interstitial Ta in a-SiN:H with 20 at.% H, mean of per-cell minimum-energy sites by DD-PBE0 on r²SCAN geometries (remark: not checked against measurements; the glass is a bond-switching model; the guest binds to a flaw of the glass in some cells) → (+4/+2) CTL above the VBM 1.74 eV
ordered Hf<sub>0.5</sub>Zr<sub>0.5</sub>O<sub>2</sub> (Pc), interstitial H adjacent to a C substitutional on O (H<sub>i</sub>–C<sub>O</sub>), on the O sublattice with 1 Hf and 2 Zr neighbours, average bond length 2.11 Å, total magnetization 0 μB for q = +1 and 1 μB for q = 0 by DFT-HSE06 (remark: a lower electronic state was found; one charge is never the lowest (negative U); the carrier changes its orbital on the way; one vibration describes it poorly; the host also self-traps holes; from an extrapolated curve; such barriers missed their lab check, and real ones can be far lower) → Marcus activation energy for hole capture by the defect in charge state 0 0.01 eV
oxygen interstitial in low-density a-InGaZnO<sub>4</sub> with a density of 5.24 g cm⁻³ by HISS (remark: a learned potential made the glass; not checked against measurements; it may sooner change its charge at most sites; a lower hop is often missed) → standard deviation over sites of the lowest single-hop barrier (charge 0, the O-O bond passes to another pair of O) 0.30 eV
O vacancy with 2 N in place of 2 O beside it near the interface of orthorhombic Hf0.5Zr0.5O2(100) on amorphous Al2O3, 0.0 Å from interface 1 on the amorphous Al<sub>2</sub>O<sub>3</sub> side by DFT-HSE06 (remark: one site in one model; involves a charge at which two N have bonded as N2 or its anion; the defect moves or rebonds away from this site; includes a wider rearrangement of the stack; this method missed its lab check) → Fermi energy, from the orthorhombic Hf<sub>0.5</sub>Zr<sub>0.5</sub>O<sub>2</sub> VBM, at which charge states +2 and 0 are equally stable 3.51 eV
hydrogenated amorphous SiCN with 21 atomic percent hydrogen (simulated as Si<sub>46</sub>N<sub>32</sub>C<sub>26</sub>H<sub>28</sub>), reaction Si-H + H2 → Si-H + H2 of one molecule with one Si-H bond, minimum over the sampled bonds of this type by r²SCAN+rVV10 (remark: barely checked against measurements; the glass is a bond-switching model; this glass's gap and easiest reactions may be those of defects; probably about 0.2 eV too low, to judge by coupled cluster on molecules) → reaction barrier measured from the free molecule and the empty glass 2.16 eV
C (Fd-3m), Al on C's site next to a vacancy of C, net spin 1 μB at charge 0 and 2 μB at charge -1 by HISS (remark: this method missed its lab check) → (0/-1) CTL above the VBM 1.60 eV, (0/-1) CTL below the CBM 4.42 eV
α-cristobalite SiO2(101) with 4.9 single silanols per nm², O atom (in C6H18N3O3Zr; bonded to O and C; accepting an H bond from O) of the adsorbed product of the step O-Zr(NMe2)3* + O3 → O-Zr(NMe2)2(NMeCH2-OOOH)* (earlier: Zr(NMe2)4 binds at O-H and loses NMe2 as HNMe2), coverage 0.61 per nm² by r²SCAN ΔSCF on r²SCAN+rVV10 geometries (remark: its lab check passed, but had no case like this; the product may have lower forms) → ΔBE_initial(O 1s) vs. substrate peak 1.83 eV
monoclinic (P21/c) ZrO2 with Ho on 18.8% of the cation sites and compensating vacancies on 4.69% of the O sites, stress-free, one quasi-random Zr26Ho6O61 cell by DFT (LDA) (remark: not checked against measurements) → ⟨ε<sub>∞</sub>⟩ 5.03